Simulation summary

Q: What does BEEF-vdW on rev-vdW-DF2 geometries give for an ordered monolayer of the phosphonic acid C4H11O3P (R-PO(OH)2 → RPO3H* + ½ H2, R = butyl) on (110) face of bare copper (packing density 4.46 molecules/nm², 2 per supercell) (remark: not checked against measurements; a thicker slab binds a little more weakly)?
A: The reaction energy per molecule relative to the uncoated surface and gas-phase molecules (negative = favorable) is -1.66 eV.

Task: estimate the r2SCAN+rVV10 on rev-vdW-DF2 geometries result for an ordered monolayer of the alkyne C12H5F17 (R-C≡CH → RCC* + ½ H2, R = 1H,1H,2H,2H-perfluorodecyl) on clean RuAl(110) (packing density 2.66 molecules/nm², 1 per supercell) (remark: not checked against measurements; r2SCAN+rVV10's magnetism here may be an artefact).
Answer: reaction energy per molecule relative to the uncoated surface and gas-phase molecules (negative = favorable) -3.36 eV and work function of the unfunctionalized surface 4.81 eV